| Compound | Space group | System | Functional | Remark | Result |
|---|---|---|---|---|---|
| CoIr | P3m1 | - | LDA | - | local orbital moment on the most magnetic species 0.093 μB |
| Ca8Pt | Fm-3m | - | PET-OMat-S (machine-learned potential) | - | formation energy -0.26 eV/atom |
| B3Al5As3Bi5 | R3m | - | PET-MAD-S 1.6 (machine-learned potential) | - | average volume per atom 24.4 Å^3/atom |
| Mg2SnHg2S5 | R3m | - | WC | - | density of states within about 0.2 eV of the Fermi energy 0.136 states/eV per atom |
| Hf2SnS2Se4 | P3m1 | at 1 GPa | GLLB-SC | - | CBM effective mass 0.47 m0 |
| InPS2Se2 | P1 | - | rev-vdW-DF2 | - | GH 12.50 GPa; aggregate Young's modulus Y (VRH) 31.95 GPa; ν (Hill average) 0.278; polycrystalline longitudinal elastic wave velocity vl 3.239 km/s; shear sound speed (polycrystalline) 1.797 km/s |
| ZnHgSb | P63mc | - | r2SCAN | doubtful: it includes the strain energy of another functional's geometry | formation energy 0.18 eV/atom |
| MnFeNi6 | P4/mmm | applied [110]–[001] shear of +1.2% | PBEsol | - | average distance from each atom to its closest neighbor 2.454 Å; shortest center-to-vertex distance in the Ni coordination polyhedron 2.439 Å; longest Ni–neighbour distance in the first coordination sphere 2.515 Å |
| Cs2UO4 | Cmmm | uniaxially strained by +3% along [100] | SG4 | - | theoretical E_gap 1.99 eV |
| Fe5Si7 | I4mm | ε_biax = -3% in the (001) plane, all other strains zero | r2SCAN-L | - | density of states within about 0.4 eV of the Fermi energy 0.709 states/eV per atom; spin polarization P close to the Fermi level -24.56 %; highest spin magnetic moment among all atomic sites 0.508 μB |
| Rh4PtNi | Pm | - | MACE-MPA-0 (machine-learned potential) | without LO-TO splitting | highest Γ-point phonon frequency 210 cm⁻¹ |
| HfNb3O8 | R-3m | (0001) in-plane biaxial strain of -2% | r2SCAN | - | average volume per atom 10.3 Å^3/atom |
| ordered Mg0.5Hg0.5Te | Fdd2 | - | HSE06 | - | average volume per atom 34.5 Å^3/atom |
| Cu3TaS3Te | R3m | - | PBEsol | - | CBM effective mass 1.18 m0 |
| CdSc2SnO6 | R3 | - | MS-B86bl | - | directionally averaged hole effective mass (harmonic mean) 1.740 m0 |
| CdHg3S2Te2 | R3m | - | PBEsol | - | formation energy -0.18 eV/atom |
| Nb3In | P4/mmm | - | r2SCAN | - | bulk modulus 150 GPa |
| CsKSn2As2 | P3m1 | - | rSCAN | - | theoretical E_gap 0.51 eV |
| C6H6N4O2 | P-1 | - | HSE06+D3(BJ) | - | theoretical E_gap 3.89 eV |
| Ti2NiAl3 | R-3m | - | HSE06 | - | density of states within about 0.2 eV of the Fermi energy 0.575 states/eV per atom; GH 102.8 GPa; aggregate Young's modulus Y (VRH) 247.3 GPa; C11 270.8 GPa; C12 52.65 GPa; C13 78.22 GPa |
| Ba2MgSeO6 | Fm-3m | - | r2SCAN | - | median of the optical transition energies 10.01 eV |
| LuSF | R-3m | applied [0001]–[11-20] shear of +2.25% | HSE06 | doubtful | CBM effective mass 0.53 m0 |
| TaNbN2 | Cm | - | PBEsol | - | average volume per atom 12.8 Å^3/atom |
| MnHg3S2Te2 | R-3m | - | PET-OMat-S (machine-learned potential) | without LO-TO splitting | highest Γ-point phonon frequency 191 cm⁻¹ |